When C10H22Cl4Cu2N2 [P2_1/c, monoclinic] is calculated with r2SCAN+rVV10, the quadrupole coupling size (Cu) is 59.5 MHz and the highest NQR line (Cu) is 29.8 MHz.